DFT results

With hybrid DFT (HSE06), we obtain for a Si dangling bond (backed by two Si and one O) near the interface of HfSiO4 on Si(001) (0.6 Å into the Si from interface 2, the lower (001) face of Si against HfSiO4, total charge +1, reaction: Si-H → bare Si + H in a nearby bond) (remark: one path at one site in one model; this method missed its lab check) an energy of the transition state relative to the neutral passivated site alone and a hole at the valence edge of Si of 2.28 eV.